First-principles data

With TM, we obtain for Ta3MoAl2C2 [P3m1] a near-Fermi-level density of states (DOS, window half-width ≈ 0.2 eV) of 0.347 states/eV per atom.